sodium bismuth oxide Na$_3$BiO$_4$ [P2/c] by r²SCAN => bulk elastic modulus 69 GPa
lithium magnesium arsenide LiMgAs [F$\bar{4}$3m] by r²SCAN+rVV10 => net spin moment 0.00 μB/atom
γ′-Fe$_4$N [Pm$\bar{3}$m] by r²SCAN => net spin moment 2.18 μB/atom; vs observed: saturation moment per atom 1.8 μB
Li-Sn compound Li$_3$Sn$_2$ [I4/mmm] by PBEsol => V/N 19.0 Å³/atom